Calculated properties

When Rb₁₀CuAuO₄Te₂ (I4/mmm) is calculated with GW (G₀W₀@r2SCAN), the theoretical E_gap is 2.15 eV.

When a Ga₅NPAs₃(010) slab (Imm2) (film 7.6 angstroms in thickness) is calculated with GGA-PBEsol, the theoretical E_gap is 0.17 eV.

We ran HSE06+D3 on a free-standing 2D crystal of Sb₆STe₈ (Cm) (2 layers thick) and found that its theoretical E_gap is 0.79 eV.

We ran HSE06 on BaSrPbV₂O₈ (R3m) and found that its theoretical E_gap is 5.02 eV.

We ran HISS on a VPd(001) slab (P4/nmm) (film 17.8 angstroms in thickness) and found that its theoretical E_gap is 0.00 eV.

When a MgZr₂N₃(001) slab (Pnma) (film 4.8 angstroms in thickness) is calculated with HSEsol, the theoretical E_gap is 0.00 eV.

We ran LDA on a sheet of AgSb2F12 (P-1) (1 layer) and found that its theoretical E_gap is 0.00 eV.

When the (11-20) surface of BeZn2Se2Te (P3m1) (9.9 Å film) is calculated with HSE06, the theoretical E_gap is 2.86 eV.

We ran HSE06 on a BaAg₅Zn₂(010) slab (Immm) (film 3.8 angstroms in thickness) and found that its theoretical E_gap is 0.00 eV.

When a Ti₂Ni₃Si₄(110) slab (Cmce) (film 7.0 angstroms in thickness) is calculated with HSE06, the theoretical E_gap is 0.00 eV.

We ran HISS on the (11-20) surface of CsAgTeCl6 (P312) (6.9 Å film) and found that its theoretical E_gap is 3.84 eV.

When an Y₃RhPd₂InSn₂(010) slab (Amm2) (film 6.6 angstroms in thickness) is calculated with r²SCAN, the theoretical E_gap is 0.00 eV.

When an ordered Hg₀.₆Zn₀.₄Te(100) slab (I4̄m2) (film 6.7 angstroms in thickness) is calculated with r²SCAN, the theoretical E_gap is 1.21 eV.

When the (010) surface of NbCo6Al5 (Cmmm) (6.1 Å film) is calculated with HSE06, the theoretical E_gap is 0.00 eV.

When a Cu₂HfSe₂Te(110) slab (C2/m) (film 3.8 angstroms in thickness) is calculated with optB88-vdW, the theoretical E_gap is 1.11 eV.

We ran HSE06 on the (010) surface of PbSnSSe (Cm) (12.6 Å film) and found that its theoretical E_gap is 1.68 eV.

We ran rev-vdW-DF2 on ZrTiSnS₆ (P1) and found that its theoretical E_gap is 0.45 eV.

We ran r2SCAN+SOC on an ordered Hf₀.₅Ti₁.₅CAs(112̄0) slab (P3m1) (film 8.0 angstroms in thickness) and found that its theoretical E_gap is 0.00 eV.

When ZrIrPdAl (F4̄3m) is calculated with GGA-PBEsol, the theoretical E_gap is 0.00 eV.

We ran HSE06 on the (100) surface of SrNi2Sb2 (P4/nmm) (6.7 Å film) and found that its theoretical E_gap is 0.00 eV.

When B₂CS (I4̄2d) is calculated with rMGGAC, the theoretical E_gap is 1.93 eV.

We ran HSE06 on UOS (P4/nmm) (remark: doubtful) and found that its theoretical E_gap is 0.34 eV.

We ran HISS on Ag₂SnTe₃ (Fdd2) and found that its theoretical E_gap is 0.47 eV. Experimentally, Ag2SnTe3 (phase not stated) has a band gap of 0.08 eV (thermal gap, transport).

When a Zr₆Mn₇(101̄1) slab (R3̄m) (film 8.4 angstroms in thickness) is calculated with HSE06, the theoretical E_gap is 0.00 eV.